Calculated properties

Crystal & Space group & System & Functional & Remark & m$_e$* [m₀] \\
\hline
Zr4O4Te3S & I4mm & - & r²SCAN+D3(BJ) & - & 1.18 \\
BeSe & P-3m1 & - & DFT-LDA & - & 0.48 \\
Mg4AlGa3S10 & Cm & - & rev-vdW-DF2 & - & 0.23 \\
CdSnWO6 & P42nm & - & r2SCAN meta-GGA & - & 0.82 \\
Cs2InCrI5Cl & I4mm & - & DFT (PBEsol) & not the ground state & 0.32 \\
Ag2ClI & I-42d & - & r2SCAN meta-GGA & - & 0.25 \\
AsP$_5$ & Cm & 2D form, 3 layers & r²SCAN+rVV10 & - & 0.20 \\
BSe & P-3m1 & sheet, 3 layers & HSEsol & - & 0.32 \\
PbGeI$_4$ & C2/m & 2D form, 2 layers & rVV10 & - & 0.24 \\
Mg$_2$Ge$_2$PSb$_3$ & C2 & - & DFT (PBEsol) & - & 0.07 \\
Pb$_4$BaSe$_5$ & Immm & - & r2SCAN meta-GGA & doubtful & 0.35 \\
HgCdGeTe$_4$ & C2 & - & AM05 & - & 0.11 \\
AuZnRbTe$_2$ & Cmme & - & HSE06 hybrid DFT & doubtful & 0.37 \\
InGa3Se3S & Pm & sheet, 2 layers & HSE06+D3 & - & 0.20 \\
Zr$_3$Sr$_2$O$_8$ & C2/m & - & DFT-LDA & - & 1.26 \\
Ga$_6$In$_2$Se$_7$S & Cm & - & rVV10 & doubtful: the gap is so narrow that the bands may be inverted & 0.06 \\